Calculated properties

* rock-salt phase of Al$_{0.75}$Sc$_{0.25}$N containing 4.17 at.% Mg (cation basis) and 4.17 at.% O (anion basis), zero stress, one Al$_{34}$Sc$_{12}$Mg$_2$N$_{46}$O$_2$ special quasirandom structure (SQS): r2SCAN+rVV10 ECN of O 5.7, average bond length of O 2.138 Å, ECN of N 5.8, average bond length of N 2.076 Å
* amorphous HfO$_2$ film surface with an areal OH density of 6.7/nm², reaction [C2H5O]* + Hf(NMe2)4 → NMe2* + [C2H5O]Hf(NMe2)3 (Hf(NMe2)4 = tetrakis(dimethylamido)hafnium) at a full inhibitor layer of ethanol (bound by EtOH + OH* → C2H5O* + H2O; 5.9 per nm²), 10 Pa gas pressure, 1.19 nm² cell: transition-state theory on HSE06-D3(BJ)//r2SCAN+rVV10 (remark: not checked against measurements; from a constrained structure, not a true saddle; one patch of a glass that a learned potential made; with estimated vibrations) Arrhenius E$_a$ of the reaction from the adsorbed state at 250 °C 2.77 eV, log10 k$_{fwd}$ (k$_{fwd}$ in s⁻¹, adsorbed reactant) at 250 °C -19.2, log10 of the back-reaction rate constant in s⁻¹ at 250 °C -7.2, log10 of the reactive sticking coefficient at 250 °C -30.5